Computed values

| Formula | Space group | Theory | Largest atom-resolved magnetic moment [μB] | Saturation magnetization [T] | min(E_non-FM) − E_FM [meV per magnetic atom] |
|---|---|---|---|---|---|
| orthorhombic MgV2Mo2S8 | Imm2 | r²SCAN | 1.64 | 0.00 | -11 |